A surface In atom (bonded to 3 P, and to O of the adsorbate; 2.3 Å below the adsorbate-free surface's top heavy atom; one of 2 alike) beside reacted O3 (split into 3 × O (on In and P)) on bare InP(110) surface (adsorbed at an areal density of 0.68/nm²) was studied in r2SCAN+rVV10 (remark: other products may be lower), where its shortest In–P bond length equals 2.53 Å, its longest In–P bond length equals 2.54 Å and its substrate–adsorbate bond distance d(In–O) equals 2.11 Å.